Simulation summary

AuBiTe3 [Cmc21] was studied in r²SCAN, where its volume equals 34.7 Å³ per atom.
Within HSE, the neutral boron self-interstitial in TiWB2 [Pmc21] (32-atom supercell, referenced to the pure elements) (remark: doubtful: it includes the strain energy of another functional's geometry) is found to have a formation energy of 3.81 eV.
FeCo2Ga [Fm-3m] was studied in GGA-PBEsol, where its largest spin moment on one atom equals 2.769 μB.
Within r²SCAN, Fe4Pt4Ni [I4/mmm] (remark: without LO-TO splitting) is found to have a highest zone-center phonon frequency of 242 cm⁻¹.
Within GGA-PBEsol, a (110) film of CaLaCuGa (about 10 Å thick, with Ba for the outermost Ca) is found to have a work function of 2.38 eV.
A neutral strontium-on-titanium antisite in Sr2TiPd3As4 [P-4m2] (supercell of 40 atoms) was studied in HSE, where its density of states within about 0.4 eV of the Fermi level equals 0.233 states/eV per atom.
Within r²SCAN, a neutral La vacancy (site 1 of 2) in La2YLuO6 [R3] (30-atom cell, from the pure elements) is found to have a formation energy of 13.09 eV.
a (110)-oriented Y3CoTe surface [P21/m] (film 10.4 angstroms in thickness) was studied in DFT-LDA, where its work function equals 3.49 eV.
CaLaZn [I4mm] was studied in SevenNet-l3i5 (machine-learned potential), where its bulk modulus equals 22 GPa.
Within GGA-PBEsol, a neutral antimony vacancy (site 3 of 3) in Ga6AlAs4Sb3 [Cm] (supercell of 42 atoms) is found to have a calculated gap between filled and empty levels of 0.000 eV.
S substituting for B (9-fold site) in Ti3B4 [C2/m] (1 in 20) was studied in DFT-LDA, where its density of states within about 0.4 eV of the Fermi level equals 0.347 states/eV per atom.
Within GGA-PBEsol, CuAlTe2 [Fdd2] is found to have a volume of 26.9 Å³ per atom.
Within mBEEF, Co2Al5 [P63/mmc] (remark: doubtful: it includes the strain energy of another functional's geometry) is found to have a formation energy of -0.49 eV per atom. Experimentally, it has a formation enthalpy of -70 kcal/mol (298 K).
a (11-20)-oriented Ca4S3 surface [R-3m] (film 9.9 angstroms in thickness) was studied in DFT-LDA, where its density of states within about 0.2 eV of the Fermi level equals 0.348 states/eV per atom.
Within DFT-LDA, the neutral scandium self-interstitial in Sc5Sb4Bi [Immm] (30-atom supercell, referenced to the pure elements) (remark: doubtful: it includes the strain energy of another functional's geometry) is found to have a formation energy of 1.49 eV.
A thin film exposing the (010) face of barium silicide (t ≈ 8 Å, outermost Ba atoms replaced with Ca) was studied in HSE, where its work function equals 3.64 eV.
Within r²SCAN, the neutral tin self-interstitial in SnGe13 [P1] (supercell of 28 atoms) is found to have a largest shift of a host atom of 3.350 Å.
Within r²SCAN, a (101)-oriented La2Sc4Ge3O2 surface [I4/mmm] (film 12.6 angstroms in thickness) is found to have a work function of 2.64 eV.
Within r²SCAN, a copper dopant on a cadmium site in Mg3CdSe4 [P-43m] (1 out of 8) is found to have a net spin moment of the cell of 1 μB and a largest spin moment on one atom of 0.386 μB.
Within DFT-LDA, a lead dopant on an aluminum site in Al2AsSb [I-42d] (1 out of 20) (remark: doubtful: it includes the strain energy of another functional's geometry) is found to have a substitution energy of 1.61 eV.
a (110)-oriented RhNiAl2 surface [Fm-3m] (film 12.4 angstroms in thickness) was studied in GGA-PBEsol, where its density of states within about 0.2 eV of the Fermi level equals 0.515 states/eV per atom.
Within optB88-vdW, a neutral Ti-on-Rh antisite in TiRhP [P31m] (27-atom cell, from the pure elements) (remark: doubtful: it includes the strain energy of another functional's geometry) is found to have a formation energy of -0.06 eV.
A gold dopant on a copper site in NiAs-type SnCu [P63/mmc] (1 out of 16) was studied in r²SCAN, where its density of states within about 0.4 eV of the Fermi level equals 0.288 states/eV per atom.
A zirconium dopant on a niobium site (site 2 of 2) in Hf2Nb3C5 [C2/m] (1 out of 9) was studied in r²SCAN, where its lattice constant a equals 5.576 Å, its lattice constant b equals 3.219 Å, its lattice constant c equals 13.30 Å, its mean distance from the doped site to its 6 nearest neighbours equals 2.296 Å and its change in volume per atom equals 0.951 %.